{"compound": "cubic Ba-Na-In compound Ba₂NaIn", "space_group": "Fm-3m", "method": "HSE06", "volume [Å3/atom]": 42.5}
{"compound": "monoclinic copper nickel zirconium oxide Cu₂NiZrO₄", "space_group": "P2/m", "method": "PBEsol", "lowest Γ-point phonon frequency excluding acoustic modes (imaginary reported as negative) [cm^-1]": 40.36}
{"compound": "PtGe", "space_group": "C2/m", "system": "at 2 GPa", "method": "r2SCAN", "remark": "without LO-TO splitting", "highest-frequency Γ mode without LO–TO splitting [cm^-1]": 263}
{"compound": "Ag5Cu3", "space_group": "P4/mmm", "system": "+1.5% uniaxial strain along [110]", "method": "PET-OMat-S (machine-learned potential)", "lowest Γ-point phonon frequency excluding acoustic modes (imaginary reported as negative) [cm^-1]": 47.23}
{"compound": "hexagonal YSH", "space_group": "P-6m2", "system": "+0.8% (11-20) biaxial strain", "method": "r2SCAN", "energy difference ΔE with respect to the unstrained lattice [meV/atom]": 1.211, "mean in-plane stress (negative in compression) [GPa]": 1.719}
{"compound": "MgZn2O3", "space_group": "P3m1", "system": "+3% biaxial strain in the (0001) plane", "method": "PBEsol", "volume [Å3/atom]": 12.3}
{"compound": "tetragonal lithium silver gallium sulfide LiAgGa₂S₄", "space_group": "I-42m", "method": "SevenNet-l3i5 (machine-learned potential)", "volume [Å3/atom]": 21.1}
{"compound": "trigonal Zr₃SeTe₅", "space_group": "P3m1", "system": "+1.6% (0001) biaxial strain", "method": "rVV10", "volume [Å3/atom]": 31.1}
{"compound": "Ag2HgGeS2Te2", "space_group": "C2", "system": "-1.5% uniaxial strain along [010]", "method": "PBEsol", "remark": "doubtful: the gap is so narrow that the bands may be crossed or inverted", "calculated band gap E_g [eV]": 0.11}
{"compound": "PdAu", "space_group": "Pmma", "method": "N12", "volume [Å3/atom]": 16.1}
{"compound": "tetragonal scandium oxyorthosilicate (Sc₂SiO₅)", "space_group": "I4₁/amd", "method": "PBEsol", "heat of formation [eV/atom]": -3.31}
{"compound": "monoclinic TlGaMgSe₂Te₂", "space_group": "C2", "method": "HSE06", "remark": "without LO-TO splitting", "highest-frequency Γ mode without LO–TO splitting [cm^-1]": 257}